Computed values

formula  symmetry  case  functional  net magnetic moment [μB per atom]
MnFePtPd  No. 44  -  MS-PBEl  0.00
TiMnCo₄  No. 216  -  DFT-PBEsol  1.29
MnNi5Ga4  P4/mmm  at 10 GPa  LAK  0.51
CoPtAl2  P21  -0.75% uniaxial strain along [100]  DFT-r2SCAN  0.26